Simulation summary

1. Pd₂Co [C2/m]: HSE06 hybrid DFT (remark: doubtful: it includes the strain energy of another functional's geometry) ΔHf -0.25 eV per atom
2. PbClBr [Pnma], (001) surface, 13.7 Å film: r2SCAN meta-GGA (remark: doubtful: the cell, or its vacuum, may be too small for this result) γ_surf 0.19 J m-2